Computed values

Q: What does r²SCAN+rVV10 give for a full inhibitor layer of ethanol (bound by EtOH → C2H5O* + H*, opening a bond of the surface) on methylated a-SiO2 slab modeling SiOCH, bearing 2.8 Si-CH3 groups and 1.4 OH groups per nm² (1.45 nm² cell, 3.4 molecules per nm²) (remark: one patch of a glass that a learned potential made; sensitive to the site; the slab may have a lower form; this layer may not form)?
A: The energy of the highest occupied electronic state of the slab with respect to the vacuum level is -6.73 eV and the E_LUMO of the slab relative to E_vac is -1.01 eV.

Task: estimate the r²SCAN+rVV10 result for the ZrB2/o-Hf0.5Zr0.5O2/ZrB2 stack in short circuit ((001)-oriented Pca2_1 film, Zr-terminated (0001) electrodes) (8 cation planes thick, ordered alloy, AlB2-type ZrB2 strained to fit the film, abrupt single-domain model, polarization counted from cubic fluorite) (remark: this method missed its lab check; includes any change in the interface's bonding).
Answer: Φn(P away from electrode) − Φn(P toward electrode) 0.42 eV, electron barrier for polarization away from the electrode minus that for polarization toward it, with the difference scaled to a thick film 0.48 eV and effective screening length λ 0.039 Å